Simulation summary

According to transition-state theory on optB88-vdW//r2SCAN+rVV10, the reaction RuO4 → RuO4* (in which the surface's Si-N bond parts) on a-Si$_{3}$N$_{4}$ with 4.3 NH$_{2}$/nm² and 4.3 NH/nm² (lateral cell area 1.16 nm², under 10 Pa of gas) (remark: r2SCAN+rVV10 missed its lab check on sticking probabilities; an unconfirmed saddle; its edge-sharing tetrahedra may be unusually reactive; its electronic state is in doubt; one patch of a glass that a learned potential made; the slab has a lower form; with estimated vibrations) has a decadic logarithm of the reverse reaction rate constant, k in s⁻¹, at 250 °C of -0.3.